Simulation summary

Formula  Space group  Theory  Remark  Mixing energy relative to Pd3In and Mg3In in the Pm-3m structure [meV atom⁻¹]
Mg2PdIn  P4/mmm  RPA@r²SCAN  doubtful: the cell and its end members may not have kept one structure  -158.6